{"formula": "wurtzite zinc oxide", "case": "point defect Li_i, charge +1, atom: Li with 3 O at 1.92 Å and 6 Zn at 2.40 to 2.48 Å, part of the defect", "xc": "r²SCAN ΔSCF", "remark": "such values missed their lab check, which had only other elements", "core-level Li 1s binding-energy shift (relative to Li on Zn's site at charge -1) [eV]": 2.65, "initial-state part of the Li 1s shift (relative to Li on Zn's site at charge -1) [eV]": 3.06, "final-state (screening) part of the Li 1s shift (relative to Li on Zn's site at charge -1) [eV]": -0.41}
{"formula": "alpha-quartz silica", "sg": "P3_221", "case": "nearest-neighbor N_O–Li_i pair, charge 0, atom: Li with 1 N at 1.93 Å, 3 O at 2.00 to 2.02 Å and 2 Si at 2.52 to 2.60 Å, part of the defect", "xc": "r²SCAN ΔSCF", "remark": "such values missed their lab check, which had only other elements", "core-level Li 1s binding-energy shift (relative to interstitial Li at charge +1) [eV]": -1.98, "initial-state part of the Li 1s shift (relative to interstitial Li at charge +1) [eV]": -1.76, "final-state (screening) part of the Li 1s shift (relative to interstitial Li at charge +1) [eV]": -0.22}